DFT results

Compound  Space group  System  Method  Result
barium hafnium rhenium oxide (Ba₂HfReO₆)  P4/mmm, #123  -  SevenNet-l3i5 (machine-learned potential)  lowest optical phonon at the zone centre (negative if imaginary) 84.02 cm⁻¹
cesium gadolinium cadmium selenide (CsGdCdSe₃)  Cmcm, #63  -  PBE+U  formation energy -1.60 eV per atom
Cu₂SnPAs  P4mm, #99  -  PET-OMat-S (machine-learned potential)  elastic constant C11 78.63 GPa; elastic constant C12 35.63 GPa; elastic constant C13 43.77 GPa; elastic constant C33 77.34 GPa; elastic constant C44 -8.97 GPa
NaGa4  I4/mmm  +1% uniaxial strain along [001], other dimensions held  PET-OMat-S (machine-learned potential)  energy relative to the unstrained cell 0.583 meV/atom; uniaxial stress, positive in tension 0.902 GPa
strontium zirconium titanium oxide (Sr₄ZrTi₃O₁₂)  Pmmm, #47  under 2 GPa pressure  DFT-r2SCAN  hole mass (harmonic mean over directions) 1.286 m_e
L12 Pt3Ge  Pm-3m  -  DFT-r2SCAN  elastic constant C44 59.10 GPa; Poisson's ratio (Hill average) 0.395; longitudinal speed of sound in a polycrystal 4.087 km/s; transverse speed of sound in a polycrystal 1.706 km/s; elastic Debye temperature 231.6 K
vanadium chromium nitride (VCrN₂)  Pmm2, #25  -  DFT-PBEsol  volume 8.1 Å³ per atom
hafnium platinum sulfide (HfPtS₄)  P2/m, #10  -  PBE+D3(BJ)  lowest optical phonon at the zone centre (negative if imaginary) -83.47 cm⁻¹